[DFT (r2SCAN)] NaCo4O8 [R-3m]: bulk modulus K = 66 GPa
[the study of a defect (r2SCAN, against HSE06's band edges, with one trapped carrier's self-interaction removed)] beta-Ga2O3 [C2/m], interstitial As: defect formation energy E_f (E_F at midgap, most favorable chemical potentials) = 3.57 eV, interstitial E_f at E_F = E_g/2 (elemental chemical potential) = 3.57 eV
[DFT (r2SCAN)] Sr2Rh3Ge(10-11) surface [R-3m]: surface formation energy = 0.96 J/m2
[r2SCAN+rVV10] NiGe8As7Te20 [Cm]: net spin moment = 0.00 μB/atom
[r2SCAN+D4] La3N2 [P-3m1] (remark: the magnetic order is undecided): largest atom-resolved magnetic moment = 0.06 μ_B, volume magnetization μ_0M = 0.07 T, modulus of the electron spin polarization P(E_F) = 16 %
[DFT (r2SCAN)] CeHf2N4 [Pnma]: V/N = 12.8 Å3/atom
[DFT (r2SCAN)] ScMoN2 [C2/m]: V/N = 10.5 Å3/atom
[DFT (r2SCAN)] Li3Sc5S8 [R-3m]: G = 53 GPa, modulus of elasticity in tension = 129 GPa
[DFT (r2SCAN)] LaTiSbO6(2-1-12) surface [P312]: surface formation energy = 1.03 J/m2
[DFT (r2SCAN)] HfTi2P(130) surface [Cmcm] (remark: on (130), next to Hf and Ti): r2SCAN dissociative adsorption energy of NH3 (adjacent fragments) = -3.17 eV
[DFT (r2SCAN)] chalcopyrite cadmium tin diarsenide: bulk modulus K = 55 GPa
[DFT (r2SCAN)] AcIr2Zn4 [P42/mnm]: G = 26 GPa, modulus of elasticity in tension = 73 GPa
[r2SCAN+rVV10] LiCdInSe3 [P21]: ΔH_f = -0.93 eV per atom
[DFT (r2SCAN)] Y5Hf3N8 [R-3m]: ΔH_f = -1.97 eV per atom
[the study of doping limits (r2SCAN, against HSE06's band edges)] GaAlP2 [P-4m2]: n-type doping limit below the CBM = -0.50 eV, p-type doping limit relative to the valence band maximum = -0.26 eV
[DFT-PBEsol] NdMg5Ni(010) surface [Cmcm], spin-unpolarized: surface formation energy = 0.97 J/m2